At the LAK on r2SCAN geometries level, a Zn atom (bonded to 4 O; 3.42 Å from the defect) at an O vacancy holding one H (charge +1; as H on metal; the missing O was bonded to 3 Ga and 1 Zn; nearest metals Ga at 2.1 Å, Zn at 2.2 Å, Ga at 2.4 Å, Ga at 2.5 Å and Ga at 3.1 Å) in underdense amorphous InGaZnO$_4$ of density 5.53 g/cm³ (remark: such values missed their lab check; a learned potential made the glass; the structure isn't a minimum in HSE06) shows a quadrupole coupling C_Q of ⁶⁷Zn of -26.7 MHz.